Computed values

* orthorhombic CdPt3 in Cmmm: r²SCAN L* (CIELAB colour) 85, a* 0.00, b* 6, chroma in the CIE L*a*b* colour space 6
* monoclinic AuBaMg3 in P2_1/m: r²SCAN L* (CIELAB colour) 86, a* 1, b* 1, chroma in the CIE L*a*b* colour space 2
* monoclinic CCa2Ge2Ir2 in C2/m: r²SCAN L* (CIELAB colour) 69, a* 4, b* -2, chroma in the CIE L*a*b* colour space 4
* MgCrSe2 in P4/mmm: r²SCAN L* (CIELAB colour) 42, a* -5, b* -12, chroma in the CIE L*a*b* colour space 13
* tetragonal Ru5TaZr4 in P4/mmm: r²SCAN L* (CIELAB colour) 76, a* 0.00, b* 0.00, chroma in the CIE L*a*b* colour space 0.00
* tetragonal BaGe2IrRh in I-4m2: r²SCAN L* (CIELAB colour) 72, a* 5, b* 2, chroma in the CIE L*a*b* colour space 5
* orthorhombic La3Rh3Sn in Cmcm: r²SCAN L* (CIELAB colour) 75, a* 1, b* 0.00, chroma in the CIE L*a*b* colour space 1
* hexagonal Ni3Si2Y in P6_3/mmc: r²SCAN L* (CIELAB colour) 75, a* 3, b* 8, chroma in the CIE L*a*b* colour space 9